Computed values

According to DFT-r2SCAN, molybdenum germanide (MoGe) (No. 191) (remark: doubtful: it includes the strain energy of another functional's geometry) has a formation energy of 0.07 eV/atom.
At the PET-OMat-S+D3(BJ) (machine-learned potential) level, Sb2S2BrI (Pmn21) shows a frequency of the lowest Γ-point optical mode (negative values denote imaginary frequencies) of 30.03 cm-1.
At the DFT (LDA) level, Sc2O3 (R-3c) shows a formation energy of -4.11 eV/atom. In experiments on Sc2O3 (Ia-3), the formation enthalpy is -3.95 eV/atom (298 K).
According to PBE+D3(BJ), a 2D slab of Ta4SeS (No. 99) (N = 2 layers) (remark: doubtful) has a WF of 3.66 eV.
According to DFT-PBE, the (100) surface of Sr2PdO3 (Immm) (3.6 Å film) has a surface energy of 0.76 J m⁻².
According to DFT-PBE, the (11-20) surface of MgZnO2 (P3m1) (4.9 Å film) has a theoretical band gap of 2.22 eV. In the lab, Mg0.5Zn0.5O (alloy) shows a band gap of 4.5 eV (film, metastable solid solution).
At the DFT-PBEsol level, C_N (site 1 of 3) in yttrium aluminum nitride (YAl4N5) (No. 166) (with 20% carbon) shows a theoretical HOMO-LUMO gap of 0.000 eV.
At the DFT-PBE level, the (11-20) surface of iridium cobalt silicide (IrCoSi4) (No. 166) (5.8 Å thin film) shows a surface energy of 1.44 J m⁻².
According to PW91, MoCo2B4 (Immm) has a density of electronic states g(E) within roughly 0.2 eV on either side of the Fermi level of 0.266 states/eV per atom.
According to PET-MAD-S 1.6 (machine-learned potential), BaSrHf2Pt4Bi4 (R3m) has an elastic modulus C44 of 26.60 GPa and a highest Gamma-point phonon wavenumber of the calculated cell of 168.5 cm-1.
At the DFT-PBE level, As_Te in magnesium zinc telluride (MgZnTe2) (No. 115) (site fraction 1/16) shows a length of lattice vector a of 4.449 Å, a cell parameter along the c axis of 6.366 Å, a mean dopant-site bond length (CN = 4) of 2.519 Å and a relative change in mean atomic volume of -1.462 %.
At the DFT (LDA) level, Ir_Al^{0} in Ir-Al compound Ir3Al (No. 221) (supercell size: 32 atoms) shows a density of electronic states g(E) within roughly 0.4 eV on either side of the Fermi level of 0.854 states/eV per atom.